First-principles data

We ran r2SCAN+rVV10 on polar orthorhombic (Pca21) ZrO2 with La on 6.25% of the cation sites and Ta on 6.25% of the cation sites ((001) film at +2% biaxial strain, one quasi-random Zr28La2Ta2O64 cell, uniform polarization reversal through the tetragonal structure) (remark: the tetragonal structure is distorted) and found that its V/N_cation at the transition state is 35.82 Å^3 and its calculated band gap E_g (at the transition state) is 4.34 eV.
We ran r2SCAN+rVV10 on polar orthorhombic (Pca21) Hf0.5Zr0.5O2 with Mg on 3.12% of the cation sites and Ta on 6.25% of the cation sites (stress-free, one quasi-random Zr15Hf14Ta2MgO64 cell, uniform polarization reversal through the tetragonal structure) and found that its V/N_cation at the transition state is 33.44 Å^3 and its calculated band gap E_g (at the transition state) is 4.41 eV.
When charge-compensated Ho-doped tetragonal Hf0.5Zr0.5O2 (P42/nmc) with Ho on 12.5% of cation sites and vacancies on 3.12% of O sites (stress-free, one quasi-random Hf14Zr14Ho4O62 cell) is calculated with r2SCAN+rVV10, the cell volume normalised by the number of cation sites is 33.61 Å^3.
We ran r2SCAN+rVV10 on wurtzite AlN with Sr on 12.5% of the cation sites and Hf on 12.5% of the cation sites (stress-free, one quasi-random Al36Sr6Hf6N48 cell, uniform polarization reversal through the layered hexagonal structure) and found that its V/N_cation at the transition state is 22.89 Å^3, its c/a ratio at the transition state is 1.269 and its calculated band gap E_g (at the transition state) is 1.98 eV.
We ran r2SCAN+rVV10 on polar orthorhombic (Pca21) HfO2 with Y on 6.25% of the cation sites and compensating vacancies on 1.56% of the O sites (clamped to the polar phase's (001) plane at +3% biaxial strain, in its own lowest orientation, one quasi-random Hf30Y2O63 cell) and found that its cell volume normalised by the number of cation sites is 34.65 Å^3 and its σ_in-plane, mean (+ tensile, − compressive) is 8.4 GPa.
We ran r2SCAN+rVV10 on polar orthorhombic (Pca21) ZrO2 with uncompensated vacancies on 1.56% of the O sites ((001) film at +2% biaxial strain, Zr32O63 cell, uniform polarization reversal with oxygen crossing the cation planes, through Pbcm) and found that its V/N_cation at the transition state is 33.41 Å^3 and its calculated band gap E_g (at the transition state) is 1.73 eV.
When orthorhombic Pca2_1 Hf0.5Zr0.5O2 with Al and Ti on 6.25% and 3.12% of the cation sites and compensating V_O on 1.56% of the O sites (stress-free, one quasi-random Zr15Hf14Al2TiO63 cell, uniform polarization reversal with oxygen crossing the cation planes, through Pbcm) is calculated with r2SCAN+rVV10, the V/N_cation at the transition state is 32.31 Å^3 and the calculated band gap E_g (at the transition state) is 3.43 eV.
We ran r2SCAN+rVV10 on polar orthorhombic (Pca21) HfO2 with Ti on 6.25% of the cation sites ((001) film at 0% biaxial strain, one quasi-random Hf30Ti2O64 cell, uniform polarization reversal through the tetragonal structure) and found that its V/N_cation at the transition state is 32.94 Å^3 and its calculated band gap E_g (at the transition state) is 3.68 eV.
We ran r2SCAN+rVV10 on polar orthorhombic (Pca21) ZrO2 with Sc on 6.25% of the cation sites and Cl on 3.12% of the anion sites (stress-free, one quasi-random Zr30Sc2O62Cl2 cell, lowest unconstrained path found for polarization reversal in 32 formula units) and found that its V/N_cation at the transition state is 34.10 Å^3 and its calculated band gap E_g (at the transition state) is 4.19 eV.
We ran r2SCAN+rVV10 on wurtzite-structure AlN containing 16.7 at.% gallium and 16.7 at.% gadolinium relative to total cations (stress-free, one quasi-random Al32Ga8Gd8N48 cell, lowest unconstrained path found for polarization reversal in 48 formula units) (remark: 4f levels left out) and found that its V/N_cation at the transition state is 23.74 Å^3, its c/a ratio at the transition state is 1.592 and its calculated band gap E_g (at the transition state) is 2.88 eV.
We ran r2SCAN+rVV10 on layered hexagonal (held flat) AlN with Ca on 8.33% of the cation sites and Ti on 8.33% of the cation sites (clamped to the wurtzite phase's (0001) plane at -1% biaxial strain, one quasi-random Al40Ca4Ti4N48 cell) and found that its cell volume normalised by the number of cation sites is 19.43 Å^3, its c/a is 1.438 and its σ_in-plane, mean (+ tensile, − compressive) is -36.9 GPa.
We ran r2SCAN+rVV10 on polar o-Hf0.5Zr0.5O2 co-doped on the cation sublattice with Sr (3.12%) and Ta (6.25%) (stress-free, one quasi-random Zr15Hf14Ta2SrO64 cell) and found that its cell volume normalised by the number of cation sites is 33.66 Å^3 and its average polar distortion amplitude per anion, measured from the fluorite positions is 0.289 angstrom.
When wurtzite-structure AlN containing 4.17 at.% lithium and 8.33 at.% silicon relative to total cations (stress-free, one quasi-random Al42Si4Li2N48 cell, uniform polarization reversal through the layered hexagonal structure) is calculated with r2SCAN+rVV10, the V/N_cation at the transition state is 19.35 Å^3, the c/a ratio at the transition state is 1.289 and the calculated band gap E_g (at the transition state) is 3.75 eV.
We ran r2SCAN+rVV10 on wurtzite-structure AlN containing 8.33 at.% calcium and 8.33 at.% hafnium relative to total cations ((0001) film at -2% biaxial strain, one quasi-random Al40Ca4Hf4N48 cell, lowest unconstrained path found for polarization reversal in 48 formula units) and found that its V/N_cation at the transition state is 22.16 Å^3, its c/a ratio at the transition state is 1.655 and its calculated band gap E_g (at the transition state) is 3.21 eV.
When polar o-Hf0.5Zr0.5O2 co-doped on the cation sublattice with La (3.12%) and P (3.12%) (stress-free, one quasi-random Hf15Zr15LaPO64 cell, lowest unconstrained path found for polarization reversal in 32 formula units) is calculated with r2SCAN+rVV10, the V/N_cation at the transition state is 33.93 Å^3 and the calculated band gap E_g (at the transition state) is 4.28 eV.